Computed values

| Formula | Space group | Method | Remark | Top optical phonon [cm-1] |
|---|---|---|---|---|
| rhombohedral ordered Hg<sub>0.5</sub>Zn<sub>0.5</sub>O | R3m, #160 | SevenNet-l3i5 (machine-learned potential) | without LO-TO splitting | 520 |